Simulation summary

the gadolinium molybdenum selenide GdMo6Se8 (R-3, No. 148) was studied in r²SCAN (remark: the magnetic order is undecided), where its net magnetic moment equals 0.0 μB per atom.

K2ZnSi (Cmcm) was studied in r²SCAN, where its net magnetic moment equals 0.0 μB per atom.